First-principles data

PdRe(0001) slab (space group P$\bar{6}$m2) by r2SCAN+rVV10 => surface energy σ 2.6 J m⁻²
Bi$_2$O$_{13}$P$_4$ (space group C2/c) by r2SCAN => heat of formation -2.2 eV/atom